modified-fluorite RuO2
functional: BLYP
spin magnetic moment μS on the ruthenium atom: 0.00 Bohr magnetons